When CuCl [P42/ncm] (temperature: 600, doping: 21) is calculated with r²SCAN, the inertial (conductivity) effective mass at 10²¹ electrons/cm³ and 600 K is 1.00 m0, the Fermi surface complexity factor at an electron concentration of 10²¹ cm⁻³ and 600 K is 0.8, the best-axis power factor S²σ at optimal electron doping at 600 K for a relaxation time of 10 fs is 13.3 μW/(cm K²), the inertial (conductivity) effective mass at 10²¹ holes/cm³ and 600 K is 1.87 m0, the complexity factor Nv*K* for p-type doping of 10²¹ carriers/cm³ at 600 K is 2.4 and the best-axis power factor S²σ at optimal hole doping at 600 K for a relaxation time of 10 fs is 57.1 μW/(cm K²).
We ran r2SCAN with spin-orbit coupling on Sr₅Sn₃TeBr₁₄ [Imm2] and found that its Rashba coupling strength αR at the bottom of the conduction band in r2SCAN is 0.30 eV Å, its r²SCAN single-axis weight of the spin polarisation at the bottom of the conduction band is 99 %, its overall uniaxial spin fraction at the conduction band minimum in r²SCAN is 99 % and its r2SCAN VBM valley splitting is 0.000 meV.
We ran r2SCAN+rVV10 on Ca₃AsN [Pnma] and found that its crystallographic density Dx is 3.30 g/cc and its cohesive energy per atom is 4.13 eV atom⁻¹.
We ran r²SCAN on Li₁₉Nb₃Rh₂Te₅ [P4mm] and found that its V/N is 21 Å³/atom.
We ran r²SCAN on Li₂MgGe₃ [P2/m] and found that its width of the hyperbolic energy window is 0.00 eV, its chroma C* is 1, its CIELAB L* is 89, its color coordinate a* is 0.00, its b* value is 1 and its smallest principal plasma frequency ħω_p is 5.76 eV.
We ran r²SCAN on ScTaC₂ [Fd3̄m] and found that its formation energy is -0.8 eV atom⁻¹.
We ran r2SCAN, from the optical spectrum on KNa₂Mg₂Sb₄ [P4/nmm] and found that its ωp,intra is 4.66 eV.
When YMgPt₂ [Fm3̄m] is calculated with r2SCAN, for the best-conducting or the mean polarisation (remark: above a zero of ε1 at 3.00 eV that is too damped to count), the Epl of the lowest plasmon mode (best-conducting or average polarization) is 11.80 eV.
We ran r2SCAN+rVV10 on sodium hexafluorobismuthate [R3̄] and found that its formation energy is -2.4 eV atom⁻¹.
When RbAg₃S₂ [P3̄m1] is calculated with r²SCAN, the crystallographic density Dx is 4.52 g/cc, the signed distance to the hull of all other phases (positive above) is 3 meV atom⁻¹ and the cohesive energy per atom is 3.04 eV atom⁻¹.
When indium antimony telluride [P3̄m1] is calculated with r2SCAN+rVV10, the width of the hyperbolic energy window is 0.00 eV, the chroma C* is 6, the CIELAB L* is 80, the color coordinate a* is -6, the b* value is -2 and the smallest principal plasma frequency ħω_p is 5.67 eV.
When rock-salt ZnTe [Fm-3m] is calculated with r2SCAN+rVV10, the net magnetization is 0.0 μB per atom.